First-principles data

Task: estimate the transition-state theory on r²SCAN+rVV10 result for the reaction Ru(chd)(CO)3 → C9H7O3Ru* + H* (by C-H scission, on the surface's metal atoms; Ru(chd)(CO)3 = tricarbonyl(1,3-cyclohexadiene)ruthenium) at a full inhibitor layer of ethanol (bound by EtOH → C2H5O* + ½ H2; 6.7 per nm²) on clean TiN(100) (at a gas pressure of 10 Pa, in a 1.78 nm² simulation cell) (remark: not checked against measurements; from a constrained structure, not a true saddle; with estimated vibrations).
Answer: base-10 logarithm of the reactive sticking coefficient, 250 °C -33.4